First-principles data

orthorhombic NiGe(001) grown on fcc Al(100)
functional: r2SCAN+rVV10
work of separation (WoS): 2.21 J m-2
shortest nearest-neighbour distance across the interface: 2.42 Å
CPD: 0.20 eV

Pm-3m YMg(100) on Fm-3m ZrB12(100)
functional: r2SCAN+rVV10
work of separation (WoS): 3.88 J m-2
shortest nearest-neighbour distance across the interface: 2.29 Å
CPD: -1.83 eV

aragonite-type LaBO3(101) grown on orthorhombic Si2N2O(110)
functional: r2SCAN+rVV10
work of separation (WoS): 2.18 J m-2
shortest nearest-neighbour distance across the interface: 1.70 Å
dipole-induced potential shift at the interface: -2.63 eV

NiSi(011) (MnP type)–Zr(0001) interface
functional: r2SCAN+rVV10
remark: this method failed its lab check
interfacial cleavage energy: 4.09 J m-2
min(W_sep, 2γ_metal): 3.90 J m-2
contact angle θ: 0 °